Calculated properties

At the PBEsol level, a neutral Sr vacancy defect in rhombohedral Ba2SrAg (R3m) (28-atom cell, chemical potentials of the pure elements) shows a formation enthalpy of 0.75 eV.